* HfZrN2 (11-20) surface [P-6m2, #187], slab thickness = 7.9 Å: r²SCAN electronic density of states near the Fermi level (within about 0.2 eV) 0.491 states/eV per atom
* LaRu2P2 (101) surface [I4/mmm, #139], slab thickness = 11.3 Å: GGA-PBEsol electronic density of states near the Fermi level (within about 0.2 eV) 0.656 states/eV per atom
* PtCo2Si6 (001) surface [Immm, #71], slab thickness = 17.1 Å: GGA-PBE electronic density of states near the Fermi level (within about 0.2 eV) 0.387 states/eV per atom
* face-centered cubic gold (111) surface, slab thickness = 7.2 Å: DFT-LDA electronic density of states near the Fermi level (within about 0.2 eV) 0.331 states/eV per atom
* PbGe [F-43m]: GGA-PBE electronic density of states near the Fermi level (within about 0.2 eV) 0.196 states/eV per atom, Fermi-surface average of v_F 7.951 10⁵ m/s
* NbNBr [P3m1, #156], sheet, 3-layer-thick film: DFT-LDA electronic density of states near the Fermi level (within about 0.2 eV) 1.135 states/eV per atom
* dhcp aluminum: DFT-LDA electronic density of states near the Fermi level (within about 0.2 eV) 0.396 states/eV per atom, Fermi-surface average of v_F 13.01 10⁵ m/s
* NbNi3 [Pmmn], (100) surface, 6.4 Å film: DFT-LDA electronic density of states near the Fermi level (within about 0.2 eV) 0.515 states/eV per atom
* ruthenium diboride (RuB2) [Pmmn, #59]: r²SCAN+rVV10 electronic density of states near the Fermi level (within about 0.2 eV) 0.195 states/eV per atom
* Ti2NbN3 [Immm], (001) surface, 4.6 Å film: GGA-PBE electronic density of states near the Fermi level (within about 0.2 eV) 0.642 states/eV per atom
* WMoTe4 [Pmn21, #31], sheet, 1 monolayer: r²SCAN+rVV10 electronic density of states near the Fermi level (within about 0.2 eV) 0.135 states/eV per atom
* Ba2SrPt3Sb3 [R32, #155]: GGA-PBEsol electronic density of states near the Fermi level (within about 0.2 eV) 0.571 states/eV per atom
* monoclinic cobalt monogermanide (110) surface [C2/m, #12], slab thickness = 10.7 Å: r²SCAN electronic density of states near the Fermi level (within about 0.2 eV) 0.715 states/eV per atom
* white tin (tin), (110) slab, slab thickness = 8.4 Å: DFT-LDA (remark: doubtful) electronic density of states near the Fermi level (within about 0.2 eV) 0.596 states/eV per atom
* YTiGe (100) surface [P4/nmm, #129], slab thickness = 4.0 Å: GGA-PBEsol electronic density of states near the Fermi level (within about 0.2 eV) 1.795 states/eV per atom
* NiTi (010) surface [P21/m, #11], slab thickness = 11.9 Å: GGA-PBEsol electronic density of states near the Fermi level (within about 0.2 eV) 0.974 states/eV per atom
* WPb2 (0001) surface [P6222, #180], slab thickness = 5.1 Å: GGA-PBE electronic density of states near the Fermi level (within about 0.2 eV) 1.075 states/eV per atom
* WZrSi2 [Pmc21], (010) surface, 10.0 Å film: optB88-vdW electronic density of states near the Fermi level (within about 0.2 eV) 0.556 states/eV per atom
* tungsten telluride (WTe2) [Pmn21, #31], sheet, 2-layer-thick film: optB86b-vdW electronic density of states near the Fermi level (within about 0.2 eV) 0.191 states/eV per atom
* RhNiAl2 (110) surface [P4/mmm, #123], slab thickness = 8.4 Å: GGA-PBE electronic density of states near the Fermi level (within about 0.2 eV) 0.472 states/eV per atom
* hexagonal palladium silicide (10-10) surface, slab thickness = 17.0 Å: GGA-PBE electronic density of states near the Fermi level (within about 0.2 eV) 0.233 states/eV per atom
* Ru2CoNi [Pmmm], (110) surface, 8.4 Å film: GGA-PBEsol electronic density of states near the Fermi level (within about 0.2 eV) 1.385 states/eV per atom, spin polarization near the Fermi level -3.92 %, largest local magnetic moment (spin contribution) 1.104 μ_B
* TaNbN [P4/nmm], (100) surface, 4.7 Å film: DFT-LDA electronic density of states near the Fermi level (within about 0.2 eV) 0.808 states/eV per atom
* Ir2Pd2GeSi (11-20) surface [P3m1, #156], slab thickness = 6.2 Å: DFT-LDA electronic density of states near the Fermi level (within about 0.2 eV) 0.521 states/eV per atom
* CoFe, (110) film, about 10 Å thick, with Ti for the outermost Fe: GGA-PBE electronic density of states near the Fermi level (within about 0.2 eV) 0.769 states/eV per atom, spin polarization near the Fermi level -8.35 %, largest local magnetic moment (spin contribution) 2.838 μ_B
* TiMoGe2Si2 (100) surface [C2, #5], slab thickness = 8.4 Å: GGA-PBEsol electronic density of states near the Fermi level (within about 0.2 eV) 0.560 states/eV per atom
* La3Sc [Imm2, #44]: r²SCAN+D3(BJ)-ATM electronic density of states near the Fermi level (within about 0.2 eV) 1.567 states/eV per atom, Fermi-surface average of v_F 2.224 10⁵ m/s
* β-brass (CuZn) [Pm-3m, #221], (110) slab, slab thickness = 6.2 Å: GGA-PBEsol (remark: doubtful) electronic density of states near the Fermi level (within about 0.2 eV) 0.380 states/eV per atom
* MnFe3 (010) surface [Cmmm, #65], slab thickness = 5.9 Å: GGA-PBEsol (remark: doubtful) electronic density of states near the Fermi level (within about 0.2 eV) 1.240 states/eV per atom, spin polarization near the Fermi level -10.28 %, largest local magnetic moment (spin contribution) 2.506 μ_B
* Ta2NbGe6, (001) film, about 14 Å thick ({0001} on the underlying hexagonal axes), with Ti for the outermost Ta: optB86b-vdW electronic density of states near the Fermi level (within about 0.2 eV) 0.687 states/eV per atom
* Hf2Ti7 [Amm2, #38]: GGA-PBE electronic density of states near the Fermi level (within about 0.2 eV) 0.912 states/eV per atom
* NbSSe [R3m, #160], sheet, 3-layer-thick film: GGA-PBE electronic density of states near the Fermi level (within about 0.2 eV) 0.881 states/eV per atom